DFT results

| formula | system | method | remark | result |
|---|---|---|---|---|
| the reaction cyclo[C(O)CHCH2CHCHCHCHCH]* + O* → cyclo[C(O)CCH2CHCHCHCHCH]* + OH* on Rh(100) | - | rev-vdW-DF2 | - | length of the breaking C-H bond in the transition state 1.49 angstrom; H-O bond length in the transition state (forming bond) 1.17 angstrom; ν_imag of the transition state (magnitude, slab frozen) 1262 1/cm; Bader charge on the adsorbate in the transition state (net) -1.16 e; ΔZPE‡ (forward) -0.13 eV |
| the reaction CH3CHCH2* → CH3CHCH* + H* on Si/Ti-terminated Ti5Si3(0001) | - | rev-vdW-DF2 | the program warned about an electronic state | length of the breaking C-H bond in the transition state 1.42 angstrom; ν_imag of the transition state (magnitude, slab frozen) 847 1/cm; Bader charge on the adsorbate in the transition state (net) -1.28 e; ΔZPE‡ (forward) -0.15 eV |
| HCOOH(ads) → COOH(ads) + H(ads) on Ru(0001) with 1.3 nm⁻² of preadsorbed 1,5-cyclooctadiene | 1.59 nm² cell, cod: 1,5-cyclooctadiene | rev-vdW-DF2 | - | length of the breaking C-H bond in the transition state 1.40 angstrom; ν_imag of the transition state (magnitude, slab frozen) 475 1/cm; Bader charge on the adsorbate in the transition state (net) -0.62 e; ΔZPE‡ (forward) -0.13 eV |
| (CH3)2NNH2* decomposition to CH3N(CH2)NH2* + H* over Ir(111) in the presence of coadsorbed ethylcyclopentadienyl (EtCp) at 1.9 nm⁻² | A = 1.61 nm² | rev-vdW-DF2 | - | length of the breaking C-H bond in the transition state 1.50 angstrom; ν_imag of the transition state (magnitude, slab frozen) 830 1/cm; Bader charge on the adsorbate in the transition state (net) 0.22 e; ΔZPE‡ (forward) -0.14 eV |